Formula  Symmetry  System  Functional  Remark  Result  experimental value
orthorhombic ordered Al0.75Ga0.25P  Amm2  -  DFT-PBEsol  -  cell volume per atom 21.4 Å³ per atom  -
monoclinic BiSbSeTe2  P2/m  -  HSE06+D3(BJ)  doubtful: the gap is so narrow that the bands may be inverted  conduction-band effective mass 0.07 mₑ  -
tetragonal YRu2GeSi  I4mm  (001) biaxial strain, ε = +2%  DFT-HSE06  -  total energy per atom referenced to zero strain 13.18 meV atom⁻¹; mean in-plane stress σ_∥ (positive = tensile) 6.175 GPa  -
tetragonal Ga4AsBi3  I-42m  fixed Ga4AsSb3 cell  DFT-r2SCAN  -  mean distance to the closest neighbouring atom 2.520 Å; avg. NN distance at the Bi site (4 neighbors) 2.668 Å  -
cubic cadmium fluoride  -  -  AFQMC  -  cohesive energy (E_coh) 3.432 eV atom⁻¹  cohesive energy 229.8 kcal/mol
tetragonal VCr2  I4/mmm  -  revTPSS  -  cell volume per atom 11.7 Å³ per atom  -
TiCo4Ge3  I4/mmm  -  optB88-vdW  doubtful: it includes the strain energy of another functional's geometry  formation energy -0.22 eV atom⁻¹  -
monoclinic Ca2VN3  C2/c  -  DFT-r2SCAN  -  formation energy -1.23 eV atom⁻¹  -
triclinic Mg2ZnCd3Se4Te2  P1  -  DFT-r2SCAN  -  G_VRH 16.94 GPa; Young's modulus (Voigt–Reuss–Hill average) 45.47 GPa; Γ-point frequency of the computational cell's topmost phonon branch 284.4 1/cm; enthalpy of mixing ΔH_mix from the Cm end members MgZn2Se2Te and MgCd2Se2Te 1.254 meV atom⁻¹; polycrystalline Poisson's ratio ν (Hill average) 0.342; longitudinal sound speed in the polycrystalline material 3.800 km s⁻¹  -
orthorhombic HfMoGe  Pnma  (100) biaxial strain, ε = +1.5%  DFT-r2SCAN  -  lattice parameter a 6.894 Å; lattice parameter b 3.583 Å; length of lattice vector c 8.440 Å; mass per unit volume 11.06 g cm⁻³; mean distance to the closest neighbouring atom 2.641 Å; shortest Mo nearest-neighbour distance 2.582 Å  -
orthorhombic Sr2OIBr  Ima2  (100) biaxial strain, ε = -1.5%  DFT-PBEsol  -  ε(0) 10.6  -
tetragonal Al2CO (aluminum monoxycarbide)  I-42d  -  DFT-PBEsol  -  cell volume per atom 11.2 Å³ per atom  -